Calculated properties

Si3Ge (P-4m2) with P on 3.12% of the Ge sites (3.8×10²⁰ cm⁻³) (ordered alloy, periodic array of neutral dopants, at the undoped r2SCAN lattice, no spin-orbit coupling) was studied in DFT-r2SCAN (remark: the same calculation in HSE06 missed its lab check; the sampled k-points may miss some valleys), where its Fermi energy referenced to the VBM equals 0.811 eV, its electron effective mass from the plasma frequency equals 0.438 mₑ and its bare free-carrier plasmon energy equals 1.09 eV.

The W interstitial in zinc blende AlAs [F-43m, #216] (Δμ_i = 0 for all elements, relative to the elemental phases) was studied in r²SCAN with HSE06 band edges (remark: a lower state may be missing; not checked against measurements), where its defect formation enthalpy with the Fermi energy at midgap equals 4.26 eV and its stable charge state q at midgap E_F equals 1 e.

Within RPBE//r²SCAN+rVV10, the reaction Al(Me2amd)* + F* + H(Me2amd)(g) → Al(Me2amd)2* + HF(g) (Me2amd = N,N'-dimethylacetamidinate) at a top Al atom (originally bonded to 4 F and 2 O) on a-AlOF (with surface reconstruction, 1.39 nm² surface cell) (remark: not checked against measurements; a state may be metastable; one site of one small amorphous model) is found to have a ligand uptake energy (negative = exothermic) of 2.75 eV.

H_i in a-In-Zn-O (In:Zn = 1:2) (mean over 3 sites with 2 In around the hydroxyl's O, Fermi level at the conduction band minimum, against ½H2) was studied in DFT-HSE06 (remark: a learned potential made the glass; not checked against measurements), where its energy of formation for charge state +1 equals -0.98 eV.